A surface Rh atom (bonded to H and 9 Rh; level with the adsorbate-free surface's top heavy atom; one of 2 alike) beside the adsorbed product of the step NH2* → NH* + H* (earlier: NH2 is adsorbed alone) on bare Rh(111) (coverage 1.01 per nm²) was studied in PBEsol ΔSCF on r²SCAN+rVV10 geometries (remark: the product may have lower forms), where its EB(Rh 3d5/2) (EF = 0, calibrated to one experimental line) equals 306.82 eV and its Rh 3d5/2 relative binding energy (substrate line set to zero) equals -0.40 eV.